[r²SCAN+rVV10] anatase TiO2 with 2 In for Ti and 2 Ta for Ti in 8 formula units, lowest arrangement found, stress-free, space group P-1 (remark: not checked against measurements): maximum O displacement from the ideal position = 0.26 Å
[r²SCAN+rVV10] Sr-site-substituted SrTiO3 in the perovskite structure (1 Zn per 8 f.u.), stress-free, space group Amm2 (remark: not checked against measurements): maximum O displacement from the ideal position = 0.38 Å
[r²SCAN+rVV10] Zr-substituted Ruddlesden-Popper Sr2TiO4 (2 Zr on Ti sites per 4 f.u.), lowest-energy configuration found, relaxed to zero stress, space group P21/c (remark: not checked against measurements): maximum O displacement from the ideal position = 0.24 Å
[r²SCAN+rVV10] Ti-site-substituted SrTiO3 in the perovskite structure (1 Hf per 4 f.u.), P1 film in (110) orientation, strained -2% along both in-plane directions (remark: not checked against measurements; for one orientation of the dopants): maximum O displacement from the ideal position = 0.33 Å
[r²SCAN+rVV10] (Dy, Ta) co-doped anatase TiO2 (1 Dy_Ti + 1 Ta_Ti in 8 f.u.), lowest-energy configuration found, zero stress, space group P1 (remark: not checked against measurements): maximum O displacement from the ideal position = 0.55 Å
[r²SCAN+rVV10] Ti-site-substituted BaTiO3 in the perovskite structure (4 Zr per 8 f.u.), one quasi-random cell, stress-free, space group Cc (remark: not checked against measurements): maximum O displacement from the ideal position = 0.10 Å
[r²SCAN+rVV10] perovskite SrTiO3 with 3 Ba for Sr in 4 formula units, lowest arrangement found, (110) film at -2% biaxial strain, space group Pmm2 (remark: not checked against measurements; for one orientation of the dopants): maximum O displacement from the ideal position = 0.04 Å
[r²SCAN+rVV10] Sr-site-substituted SrZrO3 in the perovskite structure (2 Ba per 8 f.u.), SG P21/m, 1 SQS cell, unstressed (remark: not checked against measurements): maximum O displacement from the ideal position = 0.45 Å
[r²SCAN+rVV10] perovskite-type SrHfO3 with 2 Ta on the Hf sublattice and 1 vacancy on the Sr sublattice per 8 formula units, lowest-energy configuration found, zero stress, space group P1 (remark: not checked against measurements): maximum O displacement from the ideal position = 0.45 Å
[r²SCAN+rVV10] perovskite BaTiO3 with 3 Hf for Ti in 8 formula units, one quasi-random cell, stress-free, space group Cm (remark: not checked against measurements): maximum O displacement from the ideal position = 0.09 Å
[r²SCAN+rVV10] perovskite SrTiO3:Na,F (1 Na_Sr + 1 F_O per 8 f.u.), lowest-energy configuration found, relaxed to zero stress, space group Cm (remark: not checked against measurements): maximum O displacement from the ideal position = 0.31 Å, maximum F displacement from the ideal position = 0.36 Å
[r²SCAN+rVV10] perovskite SrHfO3 supercell of 8 formula units with 1 Hf replaced by Y and 1 H added interstitially, lowest-energy configuration found, zero stress, space group P1 (remark: not checked against measurements): maximum O displacement from the ideal position = 0.80 Å, average H bond length = 0.992 Å, minimum first-shell bond length R_min of H = 0.992 Å, effective number of nearest neighbors around H = 1
[r²SCAN+rVV10] (La, W) co-doped anatase TiO2 (2 La_Ti + 1 W_Ti in 8 f.u.), lowest-energy configuration found, zero stress, space group P1 (remark: not checked against measurements; the anatase cell is probably only metastable; the anatase cell is partly reconstructed): maximum O displacement from the ideal position = 1.34 Å
[r²SCAN+rVV10] Sn-substituted Ruddlesden-Popper Sr4Ti3O10 (1 Sn on Ti sites per 2 f.u.), C2/m phase, no external stress (remark: not checked against measurements): maximum O displacement from the ideal position = 0.35 Å
[r²SCAN+rVV10] perovskite CaTiO3 with 1 Ta for Ti and 1 N for O in 8 formula units, lowest arrangement found, stress-free, space group P1 (remark: not checked against measurements): maximum O displacement from the ideal position = 0.52 Å, maximum N displacement from the ideal position = 0.45 Å
[r²SCAN+rVV10] Sr-site-substituted SrTiO3 in the perovskite structure (5 Ca per 8 f.u.), one quasi-random cell, stress-free, space group Pm (remark: not checked against measurements): maximum O displacement from the ideal position = 0.43 Å
[r²SCAN+rVV10] Ti-site-substituted SrTiO3 in the perovskite structure (1 Zr per 4 f.u.), P4 structure, (001) film constrained to the SrVO3 lattice (remark: not checked against measurements; for one orientation of the dopants): maximum O displacement from the ideal position = 0.47 Å
[r²SCAN+rVV10] (Sr, Ta) co-doped anatase TiO2 (1 Sr_Ti + 2 Ta_Ti in 16 f.u.), lowest-energy configuration found, zero stress, space group C2 (remark: not checked against measurements): maximum O displacement from the ideal position = 0.72 Å
[r²SCAN+rVV10] rutile TiO2 supercell (8 formula units) with 1 In and 1 Ta substituting for Ti atoms, lowest-energy configuration found, zero stress, space group P1 (remark: not checked against measurements; functionals give different space groups): maximum O displacement from the ideal position = 0.18 Å
[r²SCAN+rVV10] perovskite-type BaTiO3 with 2 Ga on the Ti sublattice and 1 vacancy on the O sublattice per 8 formula units, lowest-energy configuration found, relaxed to zero stress, space group P4mm (remark: not checked against measurements): maximum O displacement from the ideal position = 0.12 Å
[r²SCAN+rVV10] Ti-site-substituted BaTiO3 in the perovskite structure (7 Zr per 8 f.u.), SQS, no configurational averaging, zero stress, space group: P1 (remark: not checked against measurements; its symmetry isn't settled): maximum O displacement from the ideal position = 0.09 Å
[r²SCAN+rVV10] Ti-site-substituted SrTiO3 in the perovskite structure (1 Zr per 4 f.u.), P4 film in (001) orientation, strained -3% along both in-plane directions (remark: not checked against measurements; for one orientation of the dopants): maximum O displacement from the ideal position = 0.46 Å
[r²SCAN+rVV10] perovskite SrTiO3 supercell of 4 formula units with 1 Ti replaced by Al and 1 H added interstitially, lowest-energy configuration found, zero stress, space group P1 (remark: not checked against measurements): maximum O displacement from the ideal position = 0.30 Å, average H bond length = 0.975 Å, minimum first-shell bond length R_min of H = 0.975 Å, effective number of nearest neighbors around H = 1
[r²SCAN+rVV10] Sr-site-substituted SrTiO3 in the perovskite structure (1 Ba per 4 f.u.), (111)-oriented Pm film, misfit strain um = +2% (remark: not checked against measurements; for one orientation of the dopants): maximum O displacement from the ideal position = 0.04 Å
[r²SCAN+rVV10] rutile TiO2 with 2 In for Ti and 2 Sb for Ti in 8 formula units, lowest arrangement found, stress-free, space group C2/m (remark: not checked against measurements): maximum O displacement from the ideal position = 0.12 Å
[r²SCAN+rVV10] Sr-site-substituted SrTiO3 in the perovskite structure (1 Ba per 4 f.u.), (001) film clamped to the lattice of SrRuO3, space group Pm (remark: not checked against measurements; for one orientation of the dopants): maximum O displacement from the ideal position = 0.04 Å
[r²SCAN+rVV10] coherent, periodic (111) multilayer of perovskite-phase SrTiO3 and SrZrO3, alternating 1 and 3 cation layers, stress-free, space group P21/c (remark: not checked against measurements): maximum O displacement from the ideal position = 0.45 Å
[r²SCAN+rVV10] Ti-site-substituted CaTiO3 in the perovskite structure (2 Hf per 8 f.u.), SQS, no configurational averaging, zero stress, space group: P21 (remark: not checked against measurements): maximum O displacement from the ideal position = 0.64 Å
[r²SCAN+rVV10] a (111) superlattice of perovskite SrTiO3 and SrSnO3, 3 and 1 cation planes in turn, stress-free, space group C2/m (remark: not checked against measurements): maximum O displacement from the ideal position = 0.27 Å